| compound | space group | theory | enthalpy of formation [eV per atom] |
|---|---|---|---|
| Ti6In2N | I4/mmm | r²SCAN | -0.62 |
| K3La(AsO4)2 | P21 | r²SCAN | -2.23 |